Calculated properties

| Formula | Space group | Case | Theory | DOS near E_F (about ±0.4 eV) [states/eV per atom] |
|---|---|---|---|---|
| Zr6RhSb2 | P31m, trigonal | neutral Rh self-interstitial (Rh_i), 27-atom simulation cell | TM | 0.765 |